{"formula": "HCOOH + bare wurtzite ZnO(10-10) system", "case": "0.75 intact molecules per nm²", "xc": "RPBE-D3//r2SCAN+rVV10", "remark": "at best metastable, as a reacted form is lower in r2SCAN+rVV10", "E_ads (negative for stable adsorption) [eV]": -0.79}
{"formula": "AlCl3 adsorbed on I-precovered (5.7 nm⁻²) Al-terminated Al3Ta(110)", "case": "1.4 nm² surface supercell", "xc": "optB88-vdW//rev-vdW-DF2", "remark": "the same calculation in rev-vdW-DF2 missed its lab check on clean surfaces", "adsorption energy (negative values indicate binding) [eV]": -1.25}
{"formula": "SiH2Cl2 adsorbed at Co/Si-terminated CoSi(100) with 3.2 nm⁻² of pre-adsorbed Me-amd", "case": "1.56 nm² cell, Me-amd: N,N'-dimethylacetamidinate", "xc": "RPBE//rev-vdW-DF2", "remark": "the same calculation in rev-vdW-DF2 missed its lab check on clean surfaces; it may split as it lands; the layer has a lower arrangement that the search missed", "adsorption energy (negative values indicate binding) [eV]": 0.22}
{"formula": "Ni(iPr-dad)2 adsorbed on Al-terminated NiAl(100)", "case": "iPr-dad: 1,4-diisopropyl-1,4-diazabutadiene", "xc": "RPBE//rev-vdW-DF2", "remark": "the same calculation in rev-vdW-DF2 missed its lab check", "adsorption energy (negative values indicate binding) [eV]": 0.00, "formation energy relative to Ni(s), CH4(g), NH3(g) and H2(g) [eV]": 19.50}
{"formula": "CF2 adsorbed on bare anatase TiO2(001)", "case": "coverage 0.78 per nm², intact", "xc": "RPBE-D3//r2SCAN+rVV10", "remark": "not checked against measurements; the real surface's reconstruction is left out; the surface is metastable, as it has a lower form; at best metastable, as a reacted form is lower in r2SCAN+rVV10; a bond of the surface opens", "E_ads (negative for stable adsorption) [eV]": -2.36}
{"formula": "Si2H6 adsorbed on Ir(211) with an F precoverage of 12.8 nm⁻²", "case": "1.09 nm² surface supercell", "xc": "r2SCAN+rVV10//rev-vdW-DF2", "remark": "the same calculation in rev-vdW-DF2 missed its lab check on clean surfaces; the layer rearranges into a higher form than its reference, and a lower one may exist; a pose with a barely broken bond is lower; an adsorbed state may be short-lived; it may split as it lands", "adsorption energy (negative values indicate binding) [eV]": -1.60}
{"formula": "aniline adsorbed on hydroxylated MgO(111), with 13.1 bridging OH per nm²", "case": "1.09 intact molecules per nm²", "xc": "ωB97M-V//r2SCAN+rVV10", "remark": "not checked against measurements", "E_ads (negative for stable adsorption) [eV]": -0.61}
{"formula": "Pt(MeCp)Me3 adsorbed on bare Pd(111)", "case": "coverage 0.95 per nm², intact", "xc": "vdW-DF2", "remark": "the same calculation in r2SCAN+rVV10 missed its lab check", "E_ads (negative for stable adsorption) [eV]": -0.82}